Simulation summary

With DFT-r2SCAN, we obtain for an O atom (bonded to 4 Zn; 2.61 Å from the defect) at an O vacancy holding one H (charge -1; as H on metal; the missing O was bonded to 1 In and 3 Zn; nearest metals In at 1.6 Å, Zn at 2.0 Å, Zn at 2.0 Å, Zn at 2.2 Å and Zn at 3.1 Å) in amorphous In-Ga-Zn oxide (In:Ga:Zn = 2:1:3) (remark: not checked against measurements; a learned potential made the glass; it may ionize in a larger cell; metals trap two of the electrons, and in HSE06 such forms are almost never as stable as charge +1; without the cell's charged background, about 0.2 eV higher per unit of positive charge; with the core hole its sign may differ) an O 1s binding energy shift without final-state effects, relative to the O average in the defect-free film of -0.16 eV and a defect-induced initial-state shift in the O 1s binding energy of the same atom of -0.01 eV.

Calculations on an O atom (bonded to 3 Ga; 3.84 Å from the defect) at an O vacancy holding two H (charge +2; as one H on metal and a hydroxyl; the missing O was bonded to 3 Ga; nearest metals Ga at 1.9 Å, Ga at 2.0 Å, Ga at 2.1 Å, Zn at 3.0 Å and Ga at 3.1 Å) in amorphous ternary oxide containing gallium and zinc in a mole ratio of 5 to 1 with DFT-r2SCAN (remark: not checked against measurements; a learned potential made the glass; without the cell's charged background, about 0.2 eV higher per unit of positive charge; with the core hole its sign may differ) yield an O 1s binding energy shift without final-state effects, relative to the O average in the defect-free film of -0.09 eV and a defect-induced initial-state shift in the O 1s binding energy of the same atom of 0.27 eV.

With DFT-r2SCAN, we obtain for an O atom (bonded to 2 In, 1 Ga and 1 Zn; 2.57 Å from the defect) at an O vacancy with one H 2.7 Å away (charge -1; as H on metal; the missing O was bonded to 1 In and 2 Zn; the metals nearest to the vacant site are Zn at 1.2 Å, Zn at 1.8 Å, In at 2.3 Å, Ga at 2.9 Å and Ga at 2.9 Å) in InGaZnO4 with an amorphous structure (remark: not checked against measurements; a learned potential made the glass; metals trap two of the electrons, and in HSE06 such forms are almost never as stable as charge +1; without the cell's charged background, about 0.2 eV higher per unit of positive charge; with the core hole its sign may differ) an O 1s binding energy shift without final-state effects, relative to the O average in the defect-free film of 0.23 eV and a defect-induced initial-state shift in the O 1s binding energy of the same atom of -0.18 eV.

With DFT-r2SCAN, we obtain for an O atom (bonded to 3 Ga; 2.65 Å from the defect) at an O vacancy with one H 2.6 Å away (charge -1; as H on metal; the missing O was bonded to 4 Ga; the metals nearest to the vacant site are Ga at 1.5 Å, Ga at 1.8 Å, Ga at 2.3 Å, Ga at 2.3 Å and Ga at 3.3 Å) in Ga2O3 with an amorphous structure (remark: not checked against measurements; a learned potential made the glass; metals trap two of the electrons; without the cell's charged background, about 0.2 eV higher per unit of positive charge; with the core hole its sign may differ) an O 1s binding energy shift without final-state effects, relative to the O average in the defect-free film of -0.60 eV and a defect-induced initial-state shift in the O 1s binding energy of the same atom of -0.33 eV.

With DFT-r2SCAN, we obtain for an O atom (of a hydroxyl; neighbours Ga at 2.12 Å (which has 4 O), In at 2.15 Å (6 O), In at 2.24 Å (6 O); H at 0.978 Å; 0.98 Å from the defect) at an O vacancy holding two H (charge +2; as one H on metal and a hydroxyl; the missing O was bonded to 2 In and 2 Ga; nearest metals Ga at 2.0 Å, In at 2.3 Å, Ga at 2.3 Å, In at 3.0 Å and In at 3.3 Å) in amorphous In-Ga oxide (In:Ga = 1:1) (remark: not checked against measurements; a learned potential made the glass; without the cell's charged background, about 0.2 eV higher per unit of positive charge; with the core hole its sign may differ) an O 1s binding energy shift without final-state effects, relative to the O average in the defect-free film of 0.62 eV and a defect-induced initial-state shift in the O 1s binding energy of the same atom of 1.47 eV.

Calculations on an O atom (bonded to 2 Ga and 1 Zn; to 2 Ga and 2 Zn without the defect; 2.90 Å from the defect) at an O vacancy (charge 0; the missing O was bonded to 2 Ga and 1 Zn; nearest metals Ga at 1.4 Å, Ga at 1.6 Å, Zn at 2.4 Å, Ga at 3.1 Å and Ga at 3.3 Å) in amorphous ternary oxide containing gallium and zinc in a mole ratio of 2 to 1 with DFT-r2SCAN (remark: not checked against measurements; a learned potential made the glass; with the core hole its sign may differ) yield an O 1s binding energy shift without final-state effects, relative to the O average in the defect-free film of -0.19 eV and a defect-induced initial-state shift in the O 1s binding energy of the same atom of -0.11 eV.

Calculations on an O atom (bonded to 1 In and 3 Zn; 3.44 Å from the defect) at an O vacancy holding one H (charge +1; as H on metal; the missing O was bonded to 4 Zn; nearest metals Zn at 1.9 Å, Zn at 2.0 Å, Zn at 2.0 Å, Zn at 3.0 Å and Zn at 3.5 Å) in amorphous ternary oxide containing indium and zinc in a mole ratio of 1 to 3 with DFT-r2SCAN (remark: not checked against measurements; a learned potential made the glass; without the cell's charged background, about 0.2 eV higher per unit of positive charge; with the core hole its sign may differ) yield an O 1s binding energy shift without final-state effects, relative to the O average in the defect-free film of -0.05 eV and a defect-induced initial-state shift in the O 1s binding energy of the same atom of 0.01 eV.

Calculations on an O atom (bonded to 1 In and 3 Zn; 3.42 Å from the defect) at interstitial H (charge -1; as a hydroxyl; nearest metals Zn at 2.5 Å, Zn at 2.5 Å, Zn at 2.5 Å, Zn at 2.8 Å and Ga at 3.2 Å) in amorphous 1:1:4 indium-gallium-zinc oxide with DFT-r2SCAN (remark: not checked against measurements; a learned potential made the glass; it may ionize in a larger cell; metals trap two of the electrons, and in HSE06 such forms are almost never as stable as charge +1; without the cell's charged background, about 0.2 eV higher per unit of positive charge; with the core hole its sign may differ) yield an O 1s binding energy shift without final-state effects, relative to the O average in the defect-free film of -0.24 eV and a defect-induced initial-state shift in the O 1s binding energy of the same atom of -0.01 eV.

With DFT-r2SCAN, we obtain for an O atom (bonded to 3 In; to 3 In and 1 Ga without the defect; 2.35 Å from the defect) at an O vacancy (charge +2; the missing O was bonded to 2 In and 1 Ga; nearest metals Ga at 2.0 Å, In at 2.2 Å, In at 2.6 Å, In at 3.0 Å and Ga at 3.4 Å) in amorphous In-Ga oxide (In:Ga = 2:1) (remark: not checked against measurements; a learned potential made the glass; without the cell's charged background, about 0.2 eV higher per unit of positive charge; with the core hole its sign may differ) an O 1s binding energy shift without final-state effects, relative to the O average in the defect-free film of 0.05 eV and a defect-induced initial-state shift in the O 1s binding energy of the same atom of 0.23 eV.

With DFT-r2SCAN, we obtain for an O atom (bonded to 1 In and 2 Ga; 3.36 Å from the defect) at interstitial H (charge -1; as H on metal; nearest metals Ga at 1.5 Å, Ga at 3.0 Å, Ga at 3.0 Å, Ga at 3.2 Å and Ga at 3.3 Å) in amorphous ternary oxide containing indium and gallium in a mole ratio of 1 to 5 (remark: not checked against measurements; a learned potential made the glass; usually not the lowest form at this charge; without the cell's charged background, about 0.2 eV higher per unit of positive charge; with the core hole its sign may differ) an O 1s binding energy shift without final-state effects, relative to the O average in the defect-free film of 0.21 eV and a defect-induced initial-state shift in the O 1s binding energy of the same atom of -0.03 eV.

Calculations on an O atom (bonded to 2 In and 1 Ga; 2.88 Å from the defect) at an O vacancy holding one H (charge -1; as H on metal; the missing O was bonded to 1 In, 1 Ga and 1 Zn; nearest metals Zn at 1.9 Å, Ga at 1.9 Å, In at 2.2 Å, Ga at 3.2 Å and In at 3.7 Å) in amorphous 3:2:1 indium-gallium-zinc oxide with DFT-r2SCAN (remark: not checked against measurements; a learned potential made the glass; metals trap two of the electrons, and in HSE06 such forms are almost never as stable as charge +1; without the cell's charged background, about 0.2 eV higher per unit of positive charge; with the core hole its sign may differ) yield an O 1s binding energy shift without final-state effects, relative to the O average in the defect-free film of -0.11 eV and a defect-induced initial-state shift in the O 1s binding energy of the same atom of -0.07 eV.

With DFT-r2SCAN, we obtain for an O atom (bonded to 1 In and 3 Zn; 3.76 Å from the defect) at interstitial H (charge -1; as a hydroxyl; nearest metals Zn at 2.3 Å, Zn at 2.3 Å, Zn at 2.5 Å, Zn at 2.5 Å and In at 2.6 Å) in amorphous ternary oxide containing indium and zinc in a mole ratio of 1 to 5 (remark: not checked against measurements; a learned potential made the glass; it may ionize in a larger cell; metals trap two of the electrons, and in HSE06 such forms are almost never as stable as charge +1; without the cell's charged background, about 0.2 eV higher per unit of positive charge; with the core hole its sign may differ) an O 1s binding energy shift without final-state effects, relative to the O average in the defect-free film of -0.18 eV and a defect-induced initial-state shift in the O 1s binding energy of the same atom of -0.06 eV.

Calculations on an O atom (bonded to 2 In and 1 Ga; 2.71 Å from the defect) at an O vacancy holding one H (charge -1; as H on metal; the missing O was bonded to 3 In and 1 Zn; nearest metals In at 2.0 Å, Zn at 2.2 Å, In at 2.3 Å, In at 2.3 Å and Ga at 3.0 Å) in amorphous 3:1:1 indium-gallium-zinc oxide with DFT-r2SCAN (remark: not checked against measurements; a learned potential made the glass; it may ionize in a larger cell; metals trap two of the electrons, and in HSE06 such forms are almost never as stable as charge +1; includes a lasting rearrangement of the glass; without the cell's charged background, about 0.2 eV higher per unit of positive charge; with the core hole its sign may differ) yield an O 1s binding energy shift without final-state effects, relative to the O average in the defect-free film of -0.06 eV and a defect-induced initial-state shift in the O 1s binding energy of the same atom of -0.03 eV.

With DFT-r2SCAN, we obtain for an O atom (bonded to 1 In and 2 Ga; 2.78 Å from the defect) at interstitial H (charge +1; as a hydroxyl; nearest metals Ga at 2.4 Å, Ga at 2.5 Å, Ga at 2.5 Å, Zn at 2.6 Å and In at 3.1 Å) in amorphous 1:3:2 indium-gallium-zinc oxide (remark: not checked against measurements; a learned potential made the glass; without the cell's charged background, about 0.2 eV higher per unit of positive charge; with the core hole its sign may differ) an O 1s binding energy shift without final-state effects, relative to the O average in the defect-free film of -0.01 eV and a defect-induced initial-state shift in the O 1s binding energy of the same atom of 0.28 eV.

With DFT-r2SCAN, we obtain for an O atom (bonded to 2 Ga and 2 Zn; to 2 Ga and 1 Zn without the defect; 3.94 Å from the defect) at an O vacancy with one H 2.8 Å away (charge -1; as H on metal; the missing O was bonded to 1 Ga and 2 Zn; the metals nearest to the vacant site are Zn at 1.5 Å, Ga at 1.6 Å, Zn at 1.9 Å, Zn at 3.2 Å and Zn at 3.5 Å) in amorphous ternary oxide containing gallium and zinc in a mole ratio of 1 to 5 (remark: not checked against measurements; a learned potential made the glass; metals trap two of the electrons, and in HSE06 such forms are almost never as stable as charge +1; without the cell's charged background, about 0.2 eV higher per unit of positive charge; with the core hole its sign may differ) an O 1s binding energy shift without final-state effects, relative to the O average in the defect-free film of 0.20 eV and a defect-induced initial-state shift in the O 1s binding energy of the same atom of 0.38 eV.

Calculations on an O atom (bonded to 2 In and 1 Ga; 3.46 Å from the defect) at interstitial H (charge -1; as a hydroxyl; nearest metals In at 2.6 Å, Ga at 2.7 Å, In at 2.8 Å, Ga at 2.8 Å and In at 2.8 Å) in amorphous In-Ga-Zn oxide (In:Ga:Zn = 2:2:1) with DFT-r2SCAN (remark: not checked against measurements; a learned potential made the glass; metals trap two of the electrons, and in HSE06 such forms are almost never as stable as charge +1; includes a lasting rearrangement of the glass; without the cell's charged background, about 0.2 eV higher per unit of positive charge; with the core hole its sign may differ) yield an O 1s binding energy shift without final-state effects, relative to the O average in the defect-free film of -0.43 eV and a defect-induced initial-state shift in the O 1s binding energy of the same atom of -0.60 eV.

With DFT-r2SCAN, we obtain for an O atom (bonded to 1 In and 2 Ga; 2.87 Å from the defect) at interstitial H (charge +1; as a hydroxyl; nearest metals In at 2.7 Å, In at 2.8 Å, Zn at 2.9 Å, Zn at 2.9 Å and Ga at 3.1 Å) in amorphous In-Ga-Zn oxide (In:Ga:Zn = 1:1:2) (remark: not checked against measurements; a learned potential made the glass; without the cell's charged background, about 0.2 eV higher per unit of positive charge; with the core hole its sign may differ) an O 1s binding energy shift without final-state effects, relative to the O average in the defect-free film of 0.56 eV and a defect-induced initial-state shift in the O 1s binding energy of the same atom of -0.07 eV.

With DFT-r2SCAN, we obtain for an O atom (bonded to 1 Ga and 3 Zn; to 1 Ga and 2 Zn without the defect; 2.97 Å from the defect) at an O vacancy (charge 0; the missing O was bonded to 1 Ga and 2 Zn; nearest metals Zn at 1.3 Å, Ga at 1.6 Å, Zn at 1.7 Å, Zn at 3.4 Å and Ga at 3.5 Å) in amorphous ternary oxide containing gallium and zinc in a mole ratio of 1 to 2 (remark: not checked against measurements; a learned potential made the glass; with the core hole its sign may differ) an O 1s binding energy shift without final-state effects, relative to the O average in the defect-free film of -0.14 eV and a defect-induced initial-state shift in the O 1s binding energy of the same atom of -0.12 eV.

Calculations on an O atom (bonded to 1 In and 2 Ga; 2.73 Å from the defect) at an O vacancy holding one H (charge +1; as H on metal; the missing O was bonded to 3 Ga; nearest metals Ga at 1.8 Å, Ga at 2.0 Å, Ga at 2.5 Å, Ga at 3.4 Å and In at 3.6 Å) in amorphous 1:4:1 indium-gallium-zinc oxide with DFT-r2SCAN (remark: not checked against measurements; a learned potential made the glass; without the cell's charged background, about 0.2 eV higher per unit of positive charge; with the core hole its sign may differ) yield an O 1s binding energy shift without final-state effects, relative to the O average in the defect-free film of 0.48 eV and a defect-induced initial-state shift in the O 1s binding energy of the same atom of 0.24 eV.

With DFT-r2SCAN, we obtain for an O atom (bonded to 2 Ga and 2 Zn; 3.07 Å from the defect) at an O vacancy (charge 0; the missing O was bonded to 2 Ga and 2 Zn; nearest metals Ga at 1.5 Å, Zn at 1.6 Å, Zn at 2.3 Å, Ga at 2.7 Å and Ga at 3.5 Å) in amorphous 1:3:6 indium-gallium-zinc oxide (remark: not checked against measurements; a learned potential made the glass; with the core hole its sign may differ) an O 1s binding energy shift without final-state effects, relative to the O average in the defect-free film of 0.86 eV and a defect-induced initial-state shift in the O 1s binding energy of the same atom of -0.19 eV.

With DFT-r2SCAN, we obtain for an O atom (neighbours Ga at 1.91 Å (which has 4 O), Ga at 1.92 Å (4 O), In at 2.28 Å (5 O), In at 2.38 Å (6 O)) in amorphous In-Ga-Zn oxide (In:Ga:Zn = 1:2:1) (defect-free, quenched sample 5) (remark: not checked against measurements; a learned potential made the glass) an O 1s binding energy shift without final-state effects, relative to the O average in the defect-free film of 0.80 eV.

Calculations on an O atom (bonded to 2 In and 2 Zn; 3.10 Å from the defect) at an O vacancy (charge 0; the missing O was bonded to 1 In and 2 Zn; nearest metals Zn at 1.4 Å, Zn at 1.7 Å, In at 1.9 Å, Zn at 3.4 Å and Zn at 3.5 Å) in amorphous In-Zn oxide (In:Zn = 1:1) with DFT-r2SCAN (remark: not checked against measurements; a learned potential made the glass; with the core hole its sign may differ) yield an O 1s binding energy shift without final-state effects, relative to the O average in the defect-free film of 0.44 eV and a defect-induced initial-state shift in the O 1s binding energy of the same atom of 0.05 eV.

With DFT-r2SCAN, we obtain for an O atom (bonded to 1 In and 2 Ga; 3.85 Å from the defect) at an O vacancy (charge 0; the missing O was bonded to 2 In, 1 Ga and 1 Zn; nearest metals In at 1.9 Å, Ga at 2.2 Å, Zn at 2.4 Å, In at 2.8 Å and Ga at 3.5 Å) in amorphous 2:3:1 indium-gallium-zinc oxide (remark: not checked against measurements; a learned potential made the glass; with the core hole its sign may differ) an O 1s binding energy shift without final-state effects, relative to the O average in the defect-free film of -0.43 eV and a defect-induced initial-state shift in the O 1s binding energy of the same atom of -0.10 eV.

With DFT-r2SCAN, we obtain for an O atom (bonded to 1 In and 3 Zn; 3.07 Å from the defect) at an O vacancy (charge +2; the missing O was bonded to 1 In and 2 Zn; nearest metals Zn at 2.0 Å, Zn at 2.1 Å, In at 2.3 Å, Zn at 3.2 Å and In at 3.6 Å) in amorphous ternary oxide containing indium and zinc in a mole ratio of 5 to 1 (remark: not checked against measurements; a learned potential made the glass; without the cell's charged background, about 0.2 eV higher per unit of positive charge; with the core hole its sign may differ) an O 1s binding energy shift without final-state effects, relative to the O average in the defect-free film of -0.12 eV and a defect-induced initial-state shift in the O 1s binding energy of the same atom of 0.16 eV.

Calculations on an O atom (bonded to 3 In and 1 Zn; 3.85 Å from the defect) at interstitial H (charge -1; as a hydroxyl; nearest metals In at 2.2 Å, In at 2.5 Å, Zn at 2.5 Å, In at 2.9 Å and Zn at 3.2 Å) in amorphous ternary oxide containing indium and zinc in a mole ratio of 2 to 1 with DFT-r2SCAN (remark: not checked against measurements; a learned potential made the glass; it may ionize in a larger cell; metals trap two of the electrons, and in HSE06 such forms are almost never as stable as charge +1; without the cell's charged background, about 0.2 eV higher per unit of positive charge; with the core hole its sign may differ) yield an O 1s binding energy shift without final-state effects, relative to the O average in the defect-free film of 0.41 eV and a defect-induced initial-state shift in the O 1s binding energy of the same atom of 0.17 eV.

With DFT-r2SCAN, we obtain for an O atom (of a hydroxyl; neighbours Ga at 1.91 Å (which has 4 O), Zn at 2.00 Å (4 O), In at 2.47 Å (7 O); H at 0.981 Å; 0.98 Å from the defect) at interstitial H (charge -1; as a hydroxyl; nearest metals Ga at 2.2 Å, Zn at 2.3 Å, In at 2.4 Å, In at 3.0 Å and In at 3.0 Å) in amorphous 2:1:1 indium-gallium-zinc oxide (remark: not checked against measurements; a learned potential made the glass; it may ionize in a larger cell; metals trap two of the electrons, and in HSE06 such forms are almost never as stable as charge +1; without the cell's charged background, about 0.2 eV higher per unit of positive charge; with the core hole its sign may differ) an O 1s binding energy shift without final-state effects, relative to the O average in the defect-free film of 0.77 eV and a defect-induced initial-state shift in the O 1s binding energy of the same atom of 0.38 eV.

Calculations on an O atom (bonded to 3 Ga; 2.87 Å from the defect) at an O vacancy holding one H (charge +1; as H on metal; the missing O was bonded to 1 In and 3 Ga; nearest metals Ga at 1.9 Å, Ga at 1.9 Å, Ga at 2.2 Å, In at 2.3 Å and Ga at 3.4 Å) in amorphous In-Ga oxide (In:Ga = 1:2) with DFT-r2SCAN (remark: not checked against measurements; a learned potential made the glass; without the cell's charged background, about 0.2 eV higher per unit of positive charge; with the core hole its sign may differ) yield an O 1s binding energy shift without final-state effects, relative to the O average in the defect-free film of -0.36 eV and a defect-induced initial-state shift in the O 1s binding energy of the same atom of 0.01 eV.

Calculations on an O atom (bonded to 2 In and 1 Ga; 3.99 Å from the defect) at an O vacancy with one H 3.5 Å away (charge -1; as H on metal; the missing O was bonded to 2 In and 1 Ga; the metals nearest to the vacant site are In at 1.7 Å, In at 1.8 Å, In at 2.1 Å, In at 3.0 Å and In at 3.6 Å) in amorphous 4:1:1 indium-gallium-zinc oxide with DFT-r2SCAN (remark: not checked against measurements; a learned potential made the glass; it may ionize in a larger cell; metals trap two of the electrons, and in HSE06 such forms are almost never as stable as charge +1; without the cell's charged background, about 0.2 eV higher per unit of positive charge; with the core hole its sign may differ) yield an O 1s binding energy shift without final-state effects, relative to the O average in the defect-free film of 0.17 eV and a defect-induced initial-state shift in the O 1s binding energy of the same atom of 0.03 eV.

With DFT-r2SCAN, we obtain for an O atom (bonded to 4 In; 2.91 Å from the defect) at interstitial H (charge -1; as a hydroxyl; nearest metals In at 2.5 Å, In at 2.6 Å, In at 2.7 Å, In at 2.8 Å and In at 2.9 Å) in In2O3 with an amorphous structure (remark: not checked against measurements; a learned potential made the glass; it may ionize in a larger cell; metals trap two of the electrons, and in HSE06 such forms are almost never as stable as charge +1; includes a lasting rearrangement of the glass; without the cell's charged background, about 0.2 eV higher per unit of positive charge; with the core hole its sign may differ) an O 1s binding energy shift without final-state effects, relative to the O average in the defect-free film of 0.26 eV and a defect-induced initial-state shift in the O 1s binding energy of the same atom of 0.12 eV.